First-principles data

Calculations on CaYPt2 (space group P4/mmm) with PET-MAD-S 1.6 (machine-learned potential) yield a lowest optical phonon at the zone centre (negative if imaginary) of 69.15 cm⁻¹.
Calculations on rhombohedral RbMoF₆ (space group R-3) with HSE03 yield a lowest optical phonon at the zone centre (negative if imaginary) of -186.8 cm⁻¹.
With DFT (PBEsol), we obtain for trigonal Mg₄CdZnO₆ (space group P-3m1) (under uniaxial strain of -1.6% in the [0001] direction) a lowest optical phonon at the zone centre (negative if imaginary) of 76.34 cm⁻¹, a mean lattice thermal conductivity at 300 K of 9.283 W/(m K), a lattice thermal conductivity across the c axis at 300 K of 10.70 W/(m K) and a mean lattice thermal conductivity at 300 K with a single isotope of each element of 9.553 W/(m K).
Calculations on rhombohedral Cu₂PbGeCl₆ (space group R-3) with HSE06 hybrid DFT yield a lowest optical phonon at the zone centre (negative if imaginary) of -45.14 cm⁻¹.
Calculations on Cd5S4Te (space group I-4m2) with Stillinger-Weber (force field) yield a lowest optical phonon at the zone centre (negative if imaginary) of 56.99 cm⁻¹.
With EAM (force field), we obtain for tetragonal PtNiCu₆ (space group P4/mmm) a lowest optical phonon at the zone centre (negative if imaginary) of 104.5 cm⁻¹.
With DFT (PBEsol), we obtain for orthorhombic CsNaLi₄AsP (space group Pmm2) a lowest optical phonon at the zone centre (negative if imaginary) of 58.54 cm⁻¹.
Calculations on orthorhombic W₃MoRu₂ (space group Cmmm) with HSE06 hybrid DFT yield a lowest optical phonon at the zone centre (negative if imaginary) of -61.82 cm⁻¹.